First-principles data

The band of the bend of OH bonded to Si and Zr (one mode per cell) at the reacting site after the step Zr-O-H* + HfCl4 → Zr-O-HfCl3* + HCl (earlier: ZrCl4 binds at O-H and loses Cl as HCl, then H2O replaces the grafted group's Cl with OH, releasing HCl (three times)) on α-cristobalite SiO$_{2}$(101) surface with 4.9 single silanol groups per nm² (1.6 nm² supercell) was studied in rev-vdW-DF2 (remark: not checked against measurements; the product may have lower forms), where its surface-normal component of the infrared intensity per cell equals 120 km/mol.